Calculated properties

PET-MAD-S 1.6+D3(BJ) (machine-learned potential) gives α-As2Te3 (C2/m) (+1% uniaxial strain along [001]) a ΔE vs. the undeformed cell of 0.224 meV per atom and a σ (uniaxial, tension positive) of 0.241 GPa.

DFT-r2SCAN gives Zr5Sb4 (P63/mcm) (-2% biaxial strain in the (11-20) plane) (remark: doubtful) a ΔE vs. the undeformed cell of 11.18 meV per atom.

DFT-r2SCAN gives Ta2W3C2N3 (Amm2) (-4.5% biaxial strain in the (010) plane) (remark: doubtful) a ΔE vs. the undeformed cell of 130.2 meV per atom.

MACE-MPA-0 (machine-learned potential) gives low quartz (SiO$_{2}$) (under +1.5% shear between [0001] and [11-20]) a ΔE vs. the undeformed cell of 0.492 meV per atom and a shearing stress of 0.782 GPa.